With r2SCAN+rVV10, we obtain for SiH2(NMe2)2 adsorbed on Si(111), with one H on each top Si atom (molecular adsorbate, areal density 0.87 nm⁻²) a nearest nonbonded approach of adsorbate H to surface H of 2.39 angstrom, a largest-magnitude change in C-H bond length on adsorption (signed) of 0.011 angstrom and a largest-magnitude change in Si-H bond length on adsorption (signed) of -0.010 angstrom.